Simulation summary

crystal, space group, case, method, remark, result, measured
hexagonal AgCl (silver monochloride), "P63mc, no. 186", "(10-10) surface, 14.6 Å film", PBEsol, -, ⟨dNN⟩ 2.493 angstrom; height difference between the highest and lowest nuclei in the film 11.84 angstrom; separation of the closest pair of atoms 2.449 angstrom, -
orthorhombic IrNiSi2, "Pmc21, no. 26", "(0 1 0) surface, 12.0 Å film", PBE, -, "near-Fermi-level density of states (DOS, window half-width ≈ 0.2 eV) 0.359 states/eV per atom", -
rock-salt SnSb, Fm-3m, "Mg substituting for Sn, 1 in 16", PBEsol, -, "near-Fermi-level density of states (DOS, window half-width ≈ 0.4 eV) 0.480 states/eV per atom", -
monoclinic ordered Hf0.5Ti0.5O2, "C2/m, no. 12", "(1 1 0) surface, 3.6 Å film", PBEsol, -, calculated band gap 3.79 eV, "Hf0.5Ti0.5O2 (orthorhombic, Pbcn): optical gap 3.42 eV (film, as deposited, indirect allowed transition, XPS Hf:Ti 0.48:0.52, optical absorption)"
hexagonal rhenium diboride, -, "phosphorus substitutional on boron, 1 in 16", PBE, doubtful, ΔE_sub 1.45 eV, -
YScInN3, -, "(010)-oriented film, about 7 Å thick (on the ordered crystal's own axes), with Bi for the outermost Y", vdW-DF-C09, -, calculated Eg^dir 0.577 eV, -
TiPdSi2, Pmn21, "(100) surface, 5.9 Å film", PBEsol, -, ⟨dNN⟩ 2.487 angstrom; height difference between the highest and lowest nuclei in the film 4.146 angstrom; separation of the closest pair of atoms 2.433 angstrom, -
orthorhombic HfSnO4, "Cmmm, no. 65", "(0 1 0) surface, 6.8 Å film", PBEsol, -, surface energy σ 1.07 J/m2, -
ZrIr3, -, "(111) film, about 9 Å thick, with Ru for the outermost Ir", PBE, -, calculated band gap 0.00 eV, -
orthorhombic CoIr2Si6, "Immm, no. 71", -, r²SCAN+rVV10, -, calculated band gap 0.00 eV, -
hexagonal trisodium antimonide, -, "(0001) surface, 19.1 Å film", LDA, -, E_vac − E_VBM 3.01 eV, "Na3Sb (P63/mmc): ionisation energy 3.1 eV (film, photoelectric threshold energy, photoemission threshold)"
monoclinic GeSiN2O, "P21, no. 4", "(1 0 0) surface, 14.5 Å film", PBE0@PBE, -, calculated band gap 5.12 eV, -
trigonal Mg4GeSiO8, "P3m1, no. 156", "neutral oxygen-site vacancy (site 1 of 4), 28-atom cell, from the pure elements", r²SCAN+D3(BJ), doubtful: it includes the strain energy of another functional's geometry, E_f 4.43 eV, -
triclinic SnSi11, "P1, no. 1", -, GFN1-xTB (tight binding), -, volume 22.6 Å³/atom, -
hexagonal NbWSe4, "P-6m2, no. 187", "neutral selenium-site vacancy (next to 3 Nb), 24-atom cell, from the pure elements", rev-vdW-DF2, -, E_f 2.44 eV, -
w-aluminium nitride, -, "(11-20) surface, 4.7 Å film", vdW-DF-cx, -, CBM depth below vacuum 3.39 eV, "AlN (wurtzite, P63mc): electron affinity 1.9 eV (298 K)"
monoclinic Ga2Al2GeO8, "C2/m, no. 12", "(0 0 1) surface, 15.2 Å film", LDA, doubtful: it includes the strain energy of another functional's geometry, surface energy σ 2.01 J/m2, -
cubic ordered CdSe0.25S0.75, "P-43m, no. 215", -, revPBE, -, volume 27.5 Å³/atom, -
monoclinic In8Al2P6Sb3As, "Pm, no. 6", -, r²SCAN, -, calculated band gap 0.00 eV, -
Y4AgHg2In, R-3m, "(11-20) surface, 12.9 Å film", PBEsol, -, "near-Fermi-level density of states (DOS, window half-width ≈ 0.2 eV) 1.051 states/eV per atom", -
orthorhombic InGa2P3, "Imm2, no. 44", -, MACE-MPA-0 (machine-learned potential), -, volume 22.8 Å³/atom, -
monoclinic Sc4AlGaN6, "C2/m, no. 12", "(0 1 0) surface, 13.8 Å film", r²SCAN0, -, CBM depth below vacuum 1.58 eV, -
rhombohedral LuScPt2Bi2, "R3m, no. 160", "(11-20) surface, 9.3 Å film", PBE, -, surface energy σ 0.98 J/m2, -
rhombohedral ordered Mg0.25Cd0.75Te, "R3m, no. 160", "(11-20) surface, 6.9 Å film", PBEsol, -, ⟨dNN⟩ 2.759 angstrom; height difference between the highest and lowest nuclei in the film 4.978 angstrom; separation of the closest pair of atoms 2.732 angstrom, -
rhombohedral MgZnSi2O6, "R3, no. 146", -, PBE, doubtful, directionally averaged hole effective mass (harmonic mean) 2.519 m_e, -
tetragonal SrCu2Sb2, "P4/nmm, no. 129", "(1 0 0) surface, 6.9 Å film", PBE, -, surface energy σ 0.57 J/m2, -
monoclinic TaVF, "Cm, no. 8", -, PBEsol, doubtful: it includes the strain energy of another functional's geometry, formation enthalpy -0.92 eV per atom, -
orthorhombic MgScB4, "Immm, no. 71", -, LDA, doubtful: it includes the strain energy of another functional's geometry, energy relative to the composition-weighted average of MgB2 and ScB2 in their P6/mmm forms 6.799 meV per atom, -
wurtzite magnesium telluride, -, "antimony substitutional on tellurium, 1 in 18", revTPSS, -, calculated max. energy gap near EF 2.355 eV; calculated energy separation between the highest filled and lowest empty states 0.000 eV, "undoped MgTe (β, wurtzite, P63mc): band gap 3.49 eV (direct)"
PbS (lead monosulfide), -, "(001)-oriented film, about 12 Å thick", HSE06@PBE, -, calculated Eg^dir 1.709 eV, -
rhombohedral NbSSe, "R3m, no. 160", -, PBE+D3(BJ), doubtful, "near-Fermi-level density of states (DOS, window half-width ≈ 0.4 eV) 0.693 states/eV per atom", -
monoclinic HfZrO2STe, "P21, no. 4", -, PBEsol, doubtful: it includes the strain energy of another functional's geometry, formation enthalpy -2.29 eV per atom, -